{"compound": "F6 Ga1 K2 Li1", "space_group": "Fm-3m", "system": "Mg substituting for Li (MgLi)", "method": "hybrid DFT (HSE06)", "E(+1/-1) - E_VBM [eV]": 7.63, "E_CBM - E(+1/-1) [eV]": 1.40}
{"compound": "BaSi2-type barium digermanide", "system": "vacancy on the Ge sublattice (VGe), direct coordinates 0.42 0.25 0.59, Wyckoff symbol 4c", "method": "hybrid DFT (HSE06)", "E(+2/+1) - E_VBM [eV]": 0.12, "E_CBM - E(+2/+1) [eV]": 0.87, "E(+1/0) - E_VBM [eV]": 0.41, "E_CBM - E(+1/0) [eV]": 0.58, "E(0/-1) - E_VBM [eV]": 0.88, "E_CBM - E(0/-1) [eV]": 0.11}
{"compound": "CuAlSeS", "space_group": "I212121", "system": "Yb on Cu's site", "method": "hybrid DFT (HSE06)", "E(+1/-1) - E_VBM [eV]": 2.32, "E_CBM - E(+1/-1) [eV]": 0.30}
{"compound": "cordierite (Mg2Al4Si5O18)", "system": "Be substituting for Al (BeAl), Wyckoff position 8k (0.25, 0.25, 0.25)", "method": "hybrid DFT (HSE06)", "remark": "further charges may be stable", "E(0/-1) - E_VBM [eV]": 1.10, "E_CBM - E(0/-1) [eV]": 5.62}